First-principles data

Task: estimate the DFT-r2SCAN result for interstitial H near the interface of Si0.75Ge0.25 strained to Si(001) (4.1 Å into the Si from interface 1, bonded to 2 Si at charge +1, bonded to 1 Si at charge -1) (remark: one site in one model; a metastable level in HSE06; the same calculation in HSE06 missed its lab check).
Answer: trap energy ET − EV for the 0/-1 transition, with respect to the Si0.75Ge0.25 valence band 0.26 eV

Q: What does LAK on r²SCAN geometries give for an O atom (neighbours Zn at 1.96 Å (which has 4 O), Zn at 2.09 Å (4 O), In at 2.20 Å (6 O), In at 2.40 Å (6 O); H at 2.23 Å; 2.23 Å from the defect) at interstitial H (charge 0; as H on metal; nearest metals Zn at 1.7 Å, Zn at 1.9 Å, Zn at 2.5 Å, Zn at 3.1 Å and Zn at 3.1 Å) in amorphous In-Zn oxide (In:Zn = 1:1) (remark: a learned potential made the glass; the structure isn't a minimum in HSE06; this form is never the stable one in HSE06)?
A: The isotropic ¹⁷O hyperfine constant a_iso is -57.1 MHz, the principal ¹⁷O hyperfine coupling constant of smallest magnitude is -36.0 MHz, the ¹⁷O hyperfine coupling Ayy (intermediate-magnitude principal value) is -36.3 MHz and the largest-magnitude ¹⁷O A-tensor principal component is -98.9 MHz.

Task: estimate the transition-state theory on r²SCAN+rVV10 result for butyl(dimethylamino)dimethylsilane adsorbed on clean (100) surface of TiN (lateral cell area 1.16 nm², under 10 Pa of gas) (remark: not checked against measurements; crowded by its periodic images).
Answer: lg θeq for molecular adsorption at 250 °C, with no reactions considered -2.3

Task: estimate the r²SCAN+rVV10 result for the etch step (*Ge)(*Si)(*SiCl)GeCl + HCl(g) → (*Ge)(*SiCl)GeCl2 + *SiH (HCl breaking the Ge-Si back bond) on Si0.5Ge0.5(100)-(2×1), with one Cl on each dimer atom (at the Ge that starts bonded to Cl at 2.16, Si at 2.41, Si at 2.47 and Ge at 2.44 Å, whose 2.41 Å bond breaks, 1.22 nm² cell) (remark: its k-points omit Γ, so the gap may be too wide; one random arrangement of the alloy).
Answer: highest occupied orbital energy of the initial slab on the absolute vacuum scale -6.30 eV and slab LUMO energy vs. vacuum before the reaction step -4.82 eV

Q: What does r²SCAN+rVV10 give for the etch step (*O)SiF3 + PF3(g) → *OPF2 + SiF4(g) (PF3 breaking the last Si-O back bond; once the site has reacted with 2 HF) on amorphous SiO2 with a surface OH density of 4.1 nm⁻² (Si center with bond distances of 1.56, 1.57 and 1.57 Å to F and 1.60 Å to O before reaction, 1.60 Å bond cleaved, 1.45 nm² simulation cell) (remark: one patch of a glass that a learned potential made; one site of one small amorphous model; the surface is metastable, as it has a lower form)?
A: The Si-F distance at the transition state (a bond that the reaction forms) is 1.67 Å, the O-P distance at the transition state (a bond that the reaction forms) is 2.15 Å, the fluorine–phosphorus separation in the transition state for the bond that breaks is 2.42 Å and the silicon–oxygen separation in the transition state for the bond that breaks is 1.72 Å.

Q: What does r²SCAN-D4//ωB97X-D3(BJ) give for the gas-phase dissociative ionization e⁻ + GeF2Br2 → GeFBr2⁺ + F + 2 e⁻ (remark: not checked against measurements)?
A: The thermodynamic threshold (T = 0 K) is 13.61 eV.

Task: estimate the r²SCAN ΔSCF on r²SCAN+rVV10 geometries result for a Si atom (in H8NSi3; bonded to 3 H and N; Si-N 1.80 Å) of reacted trisilylamine (split into H8NSi3 (on O and Zn) and H (on Ga)) on bare amorphous InGaZnO4 substrate (coverage 0.86 × 10¹⁴ cm⁻²) (remark: not checked against measurements; one small patch, and a learned potential made the glass; other products may be lower).
Answer: Si 2p3/2 BE shift from the gas-phase SiH3(NSi2H6) value for Si with bonds to 3 H and N 0.22 eV, initial-state part of the Si 2p3/2 shift (relative to Si bonded to 3 H and N in gaseous SiH3(NSi2H6)) 1.33 eV and final-state (screening) part of the Si 2p3/2 shift (relative to Si bonded to 3 H and N in gaseous SiH3(NSi2H6)) -1.11 eV

Task: estimate the HSE06 on r²SCAN+rVV10 geometries result for a substrate-free HfO2 film with a thickness of 6 cation layers, cut parallel to the (011) plane of the polar Pca21 crystal ([001] polar axis, 1×2 in-plane supercell, 1 extra O²⁻ on the positive surface and 1 missing from the negative surface per 74 Å²) (remark: not checked against measurements; the k-mesh can miss a band edge).
Answer: IE (positive polar face) 5.89 eV, ionisation potential at the negatively polarised face 6.58 eV, EA of the positively polarized surface 1.87 eV, electron affinity (negative polarization face) 2.57 eV and calculated energy gap (counting any surface states) 4.01 eV

Q: What does detailed balance with unit sticking on r²SCAN+rVV10//rev-vdW-DF2 give for CoCp(CO)2 adsorbed on Co/Si-terminated CoSi(100) (remark: the same calculation in rev-vdW-DF2 missed its lab check on binding energies; the slab's lower magnetic state isn't used)?
A: The log₁₀ of the desorption rate coefficient in s⁻¹ at 200 °C is -7.7, the log₁₀ of the desorption rate coefficient in s⁻¹ at 300 °C is -3.2 and the log₁₀ of the desorption rate coefficient in s⁻¹ at 400 °C is -0.1.

Task: estimate the LDA on r²SCAN+rVV10 geometries result for an m-HfO2 (-111) slab in vacuum (P21/c, 6 cation layers) (clean surfaces, 1 Mg substituting for Hf and 1 O vacancy per 44 Å² cell, dopants in the surface cation layer) (remark: not checked against measurements).
Answer: solution energy (taking up rock-salt MgO and giving off monoclinic HfO2) 0.293 eV per Mg and vacuum-level step change ΔΔE_vac (doped minus undoped, dopant side minus opposite side) -0.29 eV

Q: What does optB88-vdW//rev-vdW-DF2 give for NH(a) → H(a) + N(a) on the Mo(110) surface with a preadsorbed NH layer of areal density 12.5 nm⁻² (slab cell with a surface area of 1.12 nm²) (remark: not checked against measurements; the layer rearranges into a higher form than its reference, and a lower one may exist)?
A: The reaction energy with each species adsorbed separately is -0.15 eV.

Task: estimate the r²SCAN+rVV10 result for the reaction PH3(g) → PH2* + H* (dissociative adsorption; PH2 goes to the Ga rest atom and H to the Ga adatom) at an adatom and the nearest rest atom (bare Ga and bare Ga) on clean GaN(0001)-2×2 with Ga adatoms (1.05 nm² cell) (remark: not checked against measurements).
Answer: E_ads of the unreacted molecule (negative = bound) -1.30 eV and product energy referenced to the separated reactants -1.66 eV

Q: What does PW6B95-D3(BJ)//ωB97X-D3(BJ) give for the bimolecular gas-phase exchange Nb(CH3O)5 + BH3 → NbH(CH3O)4 + BH2OCH3 (remark: not checked against measurements)?
A: The enthalpy of reaction at 298 K is -42.4 kJ/mol.

Task: estimate the RPBE//rev-vdW-DF2 result for the reaction Ni(EtCp)* + H* → Ni* + EtCpH* on Al/Ni-terminated NiAl(110) (EtCpH: 1-ethylcyclopentadiene) (remark: only an estimate, as no saddle converged).
Answer: activation energy relative to the separately adsorbed reactants 2.29 eV

Q: What does DFT-HSE06 give for a H–vacancy defect pair (H_i–V_Sr) in antiferrodistortive SrTiO3 (charge 0, spin 1/2, about C1 symmetry, nucleus: Ti with 6 O at 1.84 to 2.10 Å, 2.06 Å from the atom with the most spin) (remark: this charge is never the stable one; some of the distortion may be the host's own)?
A: The l = 1 component of the spin population in the atom's PAW sphere is -0.003 electrons and the atomic d spin population ρd (PAW sphere) is -0.027 electrons.

Task: estimate the B2GP-PLYP-D3(BJ)//ωB97X-D3(BJ) result for the H⁻ + Se(SH)⁺ ion-pair channel of gas-phase SeH(SH) under electron impact (remark: not checked against measurements; a ground state's spin is unsure).
Answer: thermodynamic threshold (T = 0 K) 11.27 eV

Task: estimate the LAK on r²SCAN geometries result for an O atom (bonded to 2 In and 2 Ga; 2.44 Å from the defect) at an O vacancy holding two H (charge 0; as two H on metals; the missing O was bonded to 1 In and 3 Zn; nearest metals Zn at 1.9 Å, Zn at 2.1 Å, In at 2.1 Å, Zn at 2.8 Å and Zn at 3.3 Å) in amorphous 3:1:1 indium-gallium-zinc oxide (remark: such values missed their lab check; a learned potential made the glass).
Answer: C_Q(¹⁷O) 2.40 MHz

Q: What does LAK on r²SCAN geometries give for R3m-phase InGaZnO4 doped on the In site at Nb/(Nb + In) = 25 at.% (3.1×10²¹ Nb atoms/cm³) (crystal with Ga and Zn in separate layers, periodic array of neutral dopants, at the undoped r2SCAN lattice, site symmetry 3m, no spin-orbit coupling) (remark: not checked against measurements)?
A: The calculated undoped host band gap is 1.981 eV.

Task: estimate the optB88-vdW//rev-vdW-DF2 result for the reaction Al(N(CH3)2)(Cp)* → Al(Cp)* + N(CH3)2* on Al/Ir-terminated IrAl(110) (remark: the same calculation in rev-vdW-DF2 missed its lab check; the barrier may be far too high, as the path may not begin at the reactant's lowest pose).
Answer: activation energy from the adsorbed reactant 0.93 eV

Q: What does rev-vdW-DF2//r²SCAN+rVV10 give for bis(ethylcyclopentadienyl)ruthenium adsorbed on a full inhibitor layer of acetic acid (bound by AcOH + OH* → C2H3O2* + H2O; 5.7 per nm²) on wurtzite CoO(0001) with 5.7 bridging OH per nm² (a model of native cobalt oxide) (in-plane cell area 1.40 nm²) (remark: not checked against measurements; this method nearly closes the oxide's gap)?
A: The molecular ΔE_ads (negative for binding) is -0.55 eV.

Q: What does HSE06 on r²SCAN geometries give for an O atom (bonded to 1 In, 1 Ga and 1 Zn; 3.21 Å from the defect) at an O vacancy holding one H (charge +1; as H on metal; the missing O was bonded to 1 In, 2 Ga and 1 Zn; nearest metals Ga at 1.8 Å, Zn at 1.9 Å, In at 2.6 Å, Ga at 2.9 Å and Ga at 3.3 Å) in amorphous 1:3:6 indium-gallium-zinc oxide (remark: such values missed their lab check; a learned potential made the glass; includes a lasting rearrangement of the glass)?
A: The C_Q(¹⁷O) is 6.32 MHz.

Q: What does r²SCAN+rVV10 give for hydroxylated rutile SnO2(110) with 4.7 terminal OH and 4.7 bridging OH per nm², with F2 adsorbed (molecular adsorbate, areal density 0.78 nm⁻²) (remark: at best metastable, as a reacted form is lower in r2SCAN+rVV10)?
A: The Q_Bader(adsorbate), net is -0.20 e and the vacuum level shift upon adsorption is 0.27 eV.

Q: What does r²SCAN on HSE06 geometries give for a N–C defect pair (N_O–C_Al) in α-Al2O3 (R-3c, rhombohedral) (charge -1, spin 1/2, about C1 symmetry, nucleus: C with 1 N at 1.38 Å and 2 O at 1.44 Å, part of the defect and with the most spin) (remark: this charge is never the stable one)?
A: The local spin population from Voronoi analysis is 0.654 electrons.

Q: What does r²SCAN molecular dynamics give for one impact of a neutral 5 eV H atom on structurally rearranged amorphous Si3N4 surface bearing NH2 and NH groups (normal incidence, impact parameters 1.12 Å to N (4.2 Å deep) and 0.41 Å to Si (5.2 Å deep), slab at 0 K, depth measured from the topmost host atom, positive inward) (remark: the total energy wasn't well conserved; one trajectory, not a mean; a learned potential made the glass)?
A: The kinetic energy of the projectile at t = 0.3 fs is 5.02 eV, the kinetic energy of the projectile at t = 2.3 fs is 5.03 eV, the kinetic energy of the projectile at t = 4.4 fs is 5.03 eV, the kinetic energy of the projectile at t = 6.4 fs is 5.03 eV, the kinetic energy of the projectile at t = 8.4 fs is 5.04 eV and the kinetic energy of the projectile at t = 10.4 fs is 5.04 eV.

Q: What does PBEsol + Boltzmann transport with a constant mean free path give for hexagonal CaAgBi (P63/mmc, hexagonal) (DFT-r2SCAN optimised crystal structure) (remark: not checked against measurements; without dispersion, so weakly bound layers or chains may lie too far apart; its Fermi surface is small, so slight doping could change this greatly)?
A: The transverse orbital magnetoresistance ratio averaged over three axes for field times mean free path of 100 T nm is 4.7 %, the transverse orbital magnetoresistance ratio averaged over three axes for field times mean free path of 1000 T nm is 160 %, the longitudinal Lorentz-force magnetoresistance Δρ/ρ0 (three-axis mean, B × mean free path = 100 T nm) is 0.97 % and the longitudinal Lorentz-force magnetoresistance Δρ/ρ0 (three-axis mean, B × mean free path = 1000 T nm) is 12 %.

Q: What does ωB97M-V//ωB97X-D3(BJ) give for the EI fragmentation MoO(OH) + e⁻ → [OH]⁺ + MoO + 2e⁻ (gas phase) (remark: not checked against measurements)?
A: The thermodynamic threshold (T = 0 K) is 17.93 eV.

Q: What does DFT-r2SCAN give for magnesium-doped tetragonal ZrO2 (space group P42/nmc) with Mg on 6.25% of its cation sites and compensating vacancies on 3.12% of its O sites (-2% biaxial strain relative to the polar phase's (111) plane, lowest-energy orientation for this phase, one Zr30Mg2O62 SQS cell) (remark: the same calculation in r2SCAN+rVV10 missed its lab check)?
A: The one third of the trace of the static dielectric tensor at fixed strain is 38.6, the out-of-plane static permittivity at fixed strain, fourfold axis about 55° from the film normal is 42.3, the lowest principal static dielectric constant at constant strain is 20.2, the intermediate principal value of the clamped static dielectric tensor is 42.7 and the largest principal static relative permittivity ε^S is 52.7.

Q: What does DFT-r2SCAN give for a vacancy–P defect pair (V_C–P_C) in 4H-SiC (4H polytype, charge -1, on the C site with 4 Si at 1.88 to 1.90 Å, atom: P with 4 Si at 2.15 to 2.28 Å, part of the defect)?
A: The P Bader charge q (ground state) is -1.93 e.

Task: estimate the RPBE result for Zn substituting for Si at the (112)[1-10] symmetric tilt grain boundary in C11b MoSi2 (1.22 solute atoms per nm²) (remark: not checked against measurements).
Answer: segregation energy at the most favorable site relative to the corresponding bulk MoSi2 site, negative if segregating -0.18 eV

Q: What does r²SCAN with spin–orbit coupling give for rhombohedral KCu4As2 (R-3m, rhombohedral) (DFT-r2SCAN optimised crystal structure)?
A: The ballistic-limit conductance per cross-sectional area, current crossing the (0001) plane is 0.0296 ×10¹⁵ S/m², the ballistic-limit conductance per cross-sectional area, current crossing the (10-10) plane is 0.462 ×10¹⁵ S/m², the ballistic-limit conductance per cross-sectional area, current crossing the (11-20) plane is 0.438 ×10¹⁵ S/m² and the ballistic-limit conductance per cross-sectional area, current crossing the (10-11) plane is 0.458 ×10¹⁵ S/m².

Q: What does DFT-r2SCAN give for wurtzite Al0.83Sc0.17N with O on 6.25% of the anion sites and compensating vacancies on 2.08% of the cation sites (stress-free, one quasi-random Al39Sc8N45O3 cell, single domain) (remark: the same calculation in r2SCAN+rVV10 missed its lab check)?
A: The piezoelectric coefficient d33 is 12.2 pm/V, the piezoelectric coefficient d31 is -4.4 pm/V, the piezoelectric coefficient d15 is -2.5 pm/V and the effective piezoelectric coefficient d33,f of a clamped film along c is 8.24 pm/V.

Q: What does ωB97M(2)//PBE0-D3(BJ) give for the gas-phase reaction WO2HI → WO2 + HI (remark: not checked against measurements; the saddle lies below the separated products)?
A: The single-step barrier height in enthalpy at 298 K is 332.0 kJ/mol.